* Pb2CdSnSe4 (R3m), (11-20) surface, 4.2 Å film: HSE12 ionization energy 5.47 eV
* CdZnSSe (No. 6), (010) surface plane, 18.1 Å thin film: vdW-DF-cx ionization energy 5.69 eV